First-principles data

[r2SCAN+rVV10] p-OSG (SiCOH) with 2 CH3 per 3 Si (cell composition Si27C18O45H54), one HCl molecule, at the migration bottleneck of one glass model, centred 2.37 Å from the nearest atom before gas insertion, tightest contact 2.27 Å from guest H to host H (remark: the glass is a bond-switching model; a lower path may be missing): jump distance = 2.4 angstrom, max net atomic shift over the hop (glass atoms only) = 0.6 angstrom, barrier height of that single hop above the higher of its two minima, at coarser numerical settings = 0.10 eV, single-jump E_a from the more stable side (coarser settings) = 0.13 eV
[LAK on r2SCAN geometries] amorphous mixed oxide of indium, gallium and zinc in the atomic proportions 1:1:2, O atom (bonded to 1 In and 2 Zn; 2.44 Å from the defect) at an O vacancy holding two H (charge 0; as two H on metals; the missing O was bonded to 1 In and 3 Zn; nearest metals Zn at 1.8 Å, In at 2.1 Å, Zn at 2.1 Å, Zn at 2.6 Å and Zn at 3.5 Å) (remark: such values missed their lab check; a learned potential made the glass): C_Q(¹⁷O) = 4.03 MHz
[rev-vdW-DF2//r2SCAN+rVV10] amorphous Al2O3 with 7.2×10¹⁴ OH/cm², WF6 adsorbed on a full inhibitor layer of acetic acid (bound by AcOH + OH* → C2H3O2* + H2O; 5.4 per nm²), slab cell with a surface area of 1.11 nm² (remark: not checked against measurements; one patch of a glass that a learned potential made; the reference layer relaxed to a lower form; the slab has a lower form): molecular adsorption energy (negative if bound) = -0.28 eV
[ωB97M-V//ωB97X-D3(BJ)] pre-reaction complex of the gas-phase oxidative addition Co(CO)3 + CH3CH2I → Co(C2H5)I(CO)3, doublet state (remark: not checked against measurements): enthalpy change from the free reactants at 298 K = -51.2 kJ/mol
[transition-state theory on r2SCAN+rVV10] Si32C16O48H32 model of organosilicate glass (SiCOH) in which one bridge in four is CH2, one HF molecule (remark: not checked against measurements; the glass is a bond-switching model; uncertain by an order of magnitude or more; a real film may be far more permeable): log10 P (P in mol m⁻¹ s⁻¹ Pa⁻¹, dilute gas, 200 °C, median of 5 cells) = -13.4, log10 P (P in mol m⁻¹ s⁻¹ Pa⁻¹, dilute gas, 400 °C, median of 5 cells) = -13.9
[LDA on r2SCAN+rVV10 geometries] shorted SrRuO3(001)/PbTiO3(001)/SrRuO3(001) MFM stack (tetragonal P4mm ferroelectric, SrO electrode termination), 25 cation layers, TiO2-terminated, cubic perovskite SrRuO3 strained to match the film, abrupt interfaces, single domain (remark: the same calculation in HSE06 missed its lab check; sensitive to spin; carriers spilled into the film in r2SCAN+rVV10, so barriers and fields reflect a pinned band edge, not the interface): electron injection barrier at the electrode from which the polarization points away = 1.31 eV, φ_Bn at the interface where P points from the film into the electrode = -0.31 eV, hole barrier height for polarization directed away from the interface = 0.24 eV, depth of the valence-band maximum below the electrode Fermi level (P toward the interface) = 1.87 eV
[harmonic transition-state theory on rev-vdW-DF2] the reaction Ti(CH3CH(CH3)O)4* → Ti(CH3CH(CH3)O)3* + CH3CH(CH3)O* on Al-terminated Al3Ti(110) (remark: this method missed its lab check on barriers): log10 of the rate constant of the forward reaction in s⁻¹ at 200 °C = 5.6, log10 of the rate constant of the forward reaction in s⁻¹ at 300 °C = 7.0, log10 of the rate constant of the forward reaction in s⁻¹ at 400 °C = 8.0, log₁₀(k_−1/s⁻¹), reverse step, per site with θ = 1 for each reacting adsorbate, T = 300 °C = 5.6, log10 of the reaction probability per gas-surface collision at 300 °C = 0.0
[r2SCAN with semicore states] indium zinc oxide (amorphous, 1 In per 2 Zn), Zn atom (bonded to 5 O at 2.00 to 2.12 Å), no defects, quench #2 (remark: such values missed their lab check; a learned potential made the glass): electric quadrupole interaction constant C_Q(⁶⁷Zn) = 7.5 MHz
[rev-vdW-DF2] CH3CCHC(a) → CH2CCHC(a) + H(a) on the Al-terminated (001) face of θ-CuAl2 (remark: this method missed its lab check; the surface itself rearranges): reaction barrier measured from the adsorbed reactant = 1.01 eV
[RPBE on rescaled PBEsol geometries] Co [No. 194], decohesion at a (0001) layer of aluminum atoms substituting for cobalt, Al areal density 4.78 nm⁻², i.e. 1 per 4 in-plane primitive cells, uncharged cell, interlayer spacing 1.98 Å at the cut (remark: not checked against measurements): change in unrelaxed cleavage energy per Al atom with respect to the pristine crystal = -0.39 eV, critical cleavage stress σ_c for rigid separation, estimated at the PBEsol peak-stress opening = 27.3 GPa, relative change in maximum cleavage stress compared with the pristine crystal, estimated at the PBEsol peak-stress separation = -5.6 %
[HSE06] GaAs, Ga vacancy (V_Ga), N↑ − N↓ equivalent to 3 μB at q = 0 and 2 μB at q = -1 (remark: the spin is unsure): generalised configuration coordinate offset ΔQ between the 0 and -1 charge states = 3.51 amu^½ Å, maximum ionic displacement between the 0 and -1 charge states = 0.26 angstrom
[HSE06+rVV10 on r2SCAN+rVV10 geometries] Au adatom on free-standing 1L 1H-MoSe2 with a MoSe6 nanopore (one Mo and all six Se bonded to it absent), adsorption site, 74-atom periodic sheet (remark: the spin state depends on the k-mesh): top filled electronic level, measured from the vacuum level on the side where the atom sits = -5.73 eV, LUMO energy referenced to vacuum at the atom-bearing face = -5.14 eV
[r2SCAN+rVV10] a CuInP2S6-type monolayer of CuInP2Se6, relaxed from a polar start, dipole pointing up (remark: not checked against measurements; another form is lower than the polar one): thickness t between the top and bottom planes of atoms = 3.50 angstrom, out-of-plane polarization P_2D (positive upward) = 3.310 pC/m, step in the planar-averaged electrostatic potential, upper vacuum minus lower = 0.374 V
[r²SCAN] diamond cubic Si [Fd-3m], B on Si's site next to N on Si's site, charge -1, C3v symmetry, atom: the defect's B, with 3 Si as neighbours: largest wavenumber from the one-atom partial Hessian (rest of the lattice frozen) = 648 cm-1, middle principal Einstein frequency of the atom with the rest of the lattice held fixed = 641 cm-1, single-atom vibrational frequency in the softest direction with all other atoms frozen = 312 cm-1
[r2SCAN+rVV10] amorphous HfO2 with 6.7 OH per nm², tetrakis(dimethylamido)hafnium adsorbed on a full inhibitor layer of butanethiol (bound by BuSH + OH* → C4H9S* + H2O; 3.3 per nm²), less one molecule per cell,, 1.19 nm² cell (remark: not checked against measurements; one patch of a glass that a learned potential made): molecular adsorption energy (negative if bound) = -0.97 eV
[RPBE//rev-vdW-DF2] surface reaction CH3C(CH2)CH3_ads → CH3C(CH)CH3_ads + H_ads on single-crystal W(110): reaction barrier measured from the adsorbed reactant = 0.47 eV, apparent activation energy relative to the gas-phase reactant = -0.03 eV
[r2SCAN+rVV10//rev-vdW-DF2] the reaction AlH3(N(CH3)3)* → AlH2(N(CH3)3)* + H* on Al/Sc-terminated Al3Sc(111) precovered with 16.4 Al per nm², 1.16 nm² cell (remark: the same calculation in rev-vdW-DF2 missed its lab check on clean surfaces' barriers; the surface itself rearranges; the barrier may be too high, as the path starts above the reactants' lowest state): reaction barrier measured from the adsorbed reactant = 0.46 eV
[r2SCAN-D4//ωB97X-D3(BJ)] gas-phase dissociative electron attachment e⁻ + AlMe2(CH2SiMe3) → AlMe(CH2SiMe3)⁻ + CH3 (remark: not checked against measurements): 0 K thermochemical threshold energy = 2.40 eV
[rev-vdW-DF2] CH2CNHCH adsorbed on Rh(111) (remark: this method missed its lab check): formation energy (gas-phase references: CH4, NH3, H2) = 3.08 eV
[HSE06 on r2SCAN geometries] SnO2 (P42/mnm) with H on 1.56% of the O sites (8.6×10²⁰ cm⁻³), periodic array of neutral dopants, at the undoped r2SCAN lattice, no spin-orbit coupling (remark: not checked against measurements): free-electron count per dopant = 1, calculated E_g (undoped host) = 2.827 eV
[LAK on r2SCAN geometries] a-InGaZnO4, O atom (bonded to 1 In, 1 Ga and 2 Zn; 3.27 Å from the defect) at interstitial H (charge -1; as a hydroxyl; nearest metals Zn at 2.2 Å, Zn at 2.4 Å, In at 2.8 Å, Ga at 2.9 Å and Zn at 3.1 Å) (remark: such values missed their lab check; a learned potential made the glass; metals trap two of the electrons, and in HSE06 such forms are almost never as stable as charge +1; includes a lasting rearrangement of the glass): C_Q(¹⁷O) = 1.47 MHz
[r2SCAN+rVV10 with HSE06 band edges] molybdenite (MoS2) [No. 194], Fe at an interstitial site (Fe_i) (remark: a lower state may be missing; a charge may not be stable): highest stable charge q = 2 e, lowest thermodynamically stable charge state = -2 e
[r²SCAN] amorphous In-Ga oxide (In:Ga = 1:2), In atom (bonded to 5 O; to 6 O without the defect; 3.98 Å from the defect) at an O vacancy holding one H (charge -1; as H on metal; the missing O was bonded to 1 In and 3 Ga; nearest metals In at 2.0 Å, Ga at 2.1 Å, Ga at 2.2 Å, Ga at 2.4 Å and Ga at 3.2 Å) (remark: such values missed their lab check, which had only other elements; a learned potential made the glass; metals trap two of the electrons, and in HSE06 such forms are almost never as stable as charge +1): ¹¹⁵In NMR quadrupolar coupling parameter C_Q = -260 MHz, asymmetry parameter of the nuclear quadrupole interaction = 0.88
[PBE0-D3(BJ)/SMD//B3LYP-D4] reaction in which HF2⁻, accompanied by NH4⁺, splits the Si–N bond of the silicon nitride model fragment Si(OH)3-N(SiH3)2 in an aqueous medium, microsolvated by 3 additional H2O, c(preassociated etchant) = 1 mol/L, associative path (remark: this method missed its lab check): reactant-complex free energy at 25 °C, referenced to the free reactants = 15.4 kJ/mol, ΔG at 25 °C from the separated reactants to the first transition state (Si–F bond formation with hydrogen transfer) = 53.6 kJ/mol, relative Gibbs energy of intermediate 1 (adduct, 25 °C, separated reactants = 0) = 37.7 kJ/mol, G(TS2) − G(separated reactants) for H transfer at 25 °C = 73.0 kJ/mol, G_rel of intermediate 2 (adduct, 25 °C, reference: reactants at infinite separation) = 31.2 kJ/mol, Gibbs free energy change from the isolated reactants to transition state 3 (silicon–nitrogen bond scission) at 25 °C = 31.9 kJ/mol